Computed values

When MoO2I2 on I-precovered Mo(110) (5.3 I/nm²) (1.12 nm² of surface per periodic cell) is calculated with rev-vdW-DF2 (remark: this method missed its lab check on clean surfaces; the layer rearranges into a higher form than its reference, and a lower one may exist; it may split as it lands), the shift in adsorption energy vs. the clean surface (positive if weaker) is 3.06 eV. We ran r²SCAN+rVV10//rev-vdW-DF2 on CHCCHCC* dissociation to CCCHCC* and H* on the Al/Co-terminated CoAl(110) surface at a preadsorbed Al coverage of 14.3 nm⁻² (0.91 nm² of surface per periodic cell) (remark: not checked against measurements; the surface itself rearranges; the slab's lower magnetic state isn't used) and found that its reaction energy relative to isolated adsorbed species, without coadsorbate interactions is 0.40 eV. We ran r²SCAN+rVV10 on a rearranged form of bare C54-TiSi2(001), after adsorbing 23.0 F per nm² (simulation cell with a 1.57 nm² cross-section parallel to the surface) (remark: a rebuilt layer, which a real surface needn't reach; from a provisional projection; r2SCAN+rVV10's magnetism here may be an artefact) and found that its ⟨ICOHP⟩ of F–Si bonds, added F bound to 1 Si is -9.05 eV and its mean F-Si bond order (ICOBI) for added F bonded to 1 Si is 0.69. We ran r²SCAN+rVV10 on the reaction O-SiH(NMe2)2* + H2O → O-SiH(NMe2)(OH)* + HNMe2 (co-reactant's ligand exchange; following O-H* + SiH(NMe2)3 → O-SiH(NMe2)2* + HNMe2; the grafted Si is bonded to one O of the surface) on amorphous InGaZnO4 with 6.9 OH per nm² (1.16 nm² cell) (remark: one patch of a glass that a learned potential made) and found that its length of the newly formed Si–O bond in the product is 1.67 Å and its length of the newly formed H–O bond in the product is 0.97 Å. We ran r²SCAN with HSE06 band edges on Al replacing Ta in Aurivillius-phase SrBi2Ta2O9 (Cmc21) (chemical potentials referenced to the elemental phases) (remark: not checked against measurements) and found that its defect formation energy at mid-gap is 3.14 eV and its favored charge state for the Fermi level at the gap center is -2 e. We ran r²SCAN with semicore states on a Ga atom (bonded to 4 O at 1.82 to 1.89 Å) (the higher in coupling of 2 such) in non-crystalline Ga-Zn oxide of metal composition Ga:Zn = 1:1 (defect-free quenched configuration #6) (remark: such values missed their lab check; a learned potential made the glass) and found that its ⁷¹Ga quadrupole coupling constant (C_Q) is 17.3 MHz. When isolated Ni_ad on Rh(111) (biaxial tension, ε = 1.5%) is calculated with r²SCAN+rVV10 (remark: this method missed its lab check on metal adatoms; the slab's magnetism may be an artefact), the Eb of the adatom relative to the free atom (negative = bound) is -3.813 eV. We ran DFT-HSE06 on Nb replacing Zr adjacent to Ga replacing Zr in m-ZrO2 (charge -1, spin 1/2, about C1 symmetry, nucleus: Ga with 5 O at 1.93 to 2.09 Å, part of the defect, 3.15 Å from the atom with the most spin) (remark: the isotropic part lacks core polarization) and found that its ⁶⁹Ga principal hyperfine coupling constant (smallest in magnitude) is 104 MHz, its gallium-69 hyperfine parameter along the principal axis of second-strongest coupling is 104 MHz and its ⁶⁹Ga principal hyperfine coupling constant (largest in magnitude) is 107 MHz. When the reaction O-H* + TaF5 → O-TaF4* + HF (first ligand exchange) on hydroxylated monoclinic HfO2(-111), with 2.3 terminal OH and 2.3 bridging OH per nm² (1.31 nm² cell) is calculated with r²SCAN+rVV10 (remark: not checked against measurements), the energy of adsorption of the unreacted species (exothermic taken as negative) is -3.82 eV, the overall reaction energy ΔE (isolated reactants → isolated products) is -1.82 eV, the net energy change from isolated reactants to isolated products at the most favorable site examined is -2.23 eV, the reaction energy from isolated reactants to adsorbed products (before desorption) is -2.53 eV and the energy change on desorption of the product molecule (adsorbed → gas) is 0.71 eV. When an O atom (bonded to 2 Ga and 1 Zn; 2.84 Å from the defect) at interstitial H (charge -1; as a hydroxyl; nearest metals Zn at 2.5 Å, Zn at 2.6 Å, Ga at 2.7 Å, Zn at 2.7 Å and Ga at 2.7 Å) in non-crystalline Ga-Zn oxide of metal composition Ga:Zn = 1:2 is calculated with DFT-r2SCAN (remark: not checked against measurements; a learned potential made the glass; metals trap two of the electrons, and in HSE06 such forms are almost never as stable as charge +1; includes a lasting rearrangement of the glass; without the cell's charged background, about 0.2 eV higher per unit of positive charge; with the core hole its sign may differ), the initial-state oxygen 1s core-electron binding energy minus its mean value in the film without defects is 0.33 eV and the O 1s binding energy shift in the initial-state approximation, relative to the same atom without the defect is 0.47 eV. When a Zn atom (bonded to 4 O; to 5 O without the defect; 3.70 Å from the defect) at an O vacancy holding one H (charge -1; as H on metal; the missing O was bonded to 3 In and 2 Zn; nearest metals In at 1.8 Å, Zn at 2.1 Å, In at 2.3 Å, In at 2.8 Å and Zn at 2.9 Å) in non-crystalline In-Zn oxide of metal composition In:Zn = 1:2 is calculated with DFT-r2SCAN (remark: not checked against measurements; a learned potential made the glass; it may ionize in a larger cell; metals trap two of the electrons, and in HSE06 such forms are almost never as stable as charge +1; without the cell's charged background, about 0.2 eV higher per unit of positive charge; with the core hole its sign may differ), the initial-state zinc 1s core-electron binding energy minus its mean value in the film without defects is -0.04 eV and the Zn 1s binding energy shift in the initial-state approximation, relative to the same atom without the defect is 0.04 eV. When the reaction N-H* + SiH2(NEt2)2 → N-SiH2(NEt2)* + HNEt2 (first ligand exchange) on NH2/H-terminated Si(100)-(2×1) (one of each per dimer, all NH2 on the same side of the dimer row) (calculated in a cell of 1.18 square nanometers) is calculated with HSE06-D3(BJ)//r²SCAN+rVV10 (remark: its k-points omit Γ, so the gap may be too wide), the calculated E_gap (thin slab, incl. surface states, before reaction) is 1.96 eV, the highest occupied orbital energy E_HOMO of the unreacted slab (vacuum level at zero) is -4.82 eV, the position of the initial slab's lowest empty electronic state relative to E_vac is -2.85 eV, the calculated HOMO–LUMO gap of the thin slab after reaction (including surface states, any gaseous by-product removed) is 1.99 eV, the slab HOMO energy vs. vacuum after reaction (any gas-phase product removed) is -4.98 eV and the lowest unoccupied eigenvalue of the final-state slab (E_vac = 0, any gas-phase product removed) is -2.99 eV.